Simulation summary

rhombohedral Al₄Pt in R-3m, #166 was studied in SevenNet-l3i5 (machine-learned potential), where its minimum optical phonon frequency ω_min at the Γ point (imaginary modes negative) equals 54.42 cm⁻¹.
monoclinic Co₂Ni₂Pt in C2/m, #12 was studied in PBEsol, where its unit-cell edge length a equals 7.944 Å, its cell length b equals 3.576 Å, its c lattice constant equals 5.641 Å, its crystallographic density Dx equals 12.49 g/cc, its ⟨dNN⟩ equals 2.462 Å and its interaxial angle β in the conventional cell equals 134.4 deg.
Within DSH, triclinic AsGaSSe₃ in P1, #1 is found to have a theoretical band-gap energy of 2.4 eV.
Na3Ag2AuF6 in C2/m (+1.6% biaxial strain in the (001) plane) was studied in MS-PBEl, where its V/N equals 17 Å³ per atom.
rhombohedral Ba₂LaNbO₆ in R-3, #148 (+1.6% biaxial strain in the (0001) plane) was studied in r2SCAN, where its out-of-plane strain normal to (0001) equals -1.456 %.
cubic IrMgTlZr in F-43m, #216 was studied in PBEsol, where its ΔEf equals -0.3 eV per atom.
monoclinic AsF₄Rb in C2, #5 was studied in r2SCAN, where its ω_max(Γ) of the simulation cell equals 647.1 cm⁻¹.
Within r2SCAN, hexagonal CdMoN₂ in P6₃mc, #186 (on the lattice of ZnMoN2) (remark: without LO-TO splitting) is found to have a highest optical phonon frequency at Γ of 999 cm⁻¹.
cubic CuInPt₂ in Fm-3m, #225 was studied in HSE06, where its ΔEf equals -0.5 eV per atom.
Within r2SCAN, rhombohedral Al₂InN₅Sc₂ in R-3m, #166 is found to have a unit-cell edge length a of 3.082 Å, a c lattice constant of 37.84 Å, a crystallographic density Dx of 5.262 g/cc and a ⟨dNN⟩ of 2.152 Å.
Within rMS-RPBEl, K2InBr5 in C2 is found to have a mh* (harmonic average over directions) of 4.986 m₀.
tetragonal Ge₃La₄Ru₄Si in I4mm, #107 was studied in PBEsol, where its density of states within about 0.4 eV of the Fermi energy equals 0.706 states/eV per atom, its Voigt–Reuss–Hill shear modulus equals 38.92 GPa, its Young's modulus (Voigt–Reuss–Hill average) equals 100.4 GPa, its ω_max(Γ) of the simulation cell equals 346.9 cm⁻¹, its ΔH_mix relative to LaRuGe (P4/nmm) and LaRuSi (P4/nmm) equals 0.191 meV atom⁻¹ and its Voigt-Reuss-Hill Poisson ratio ν_VRH equals 0.289.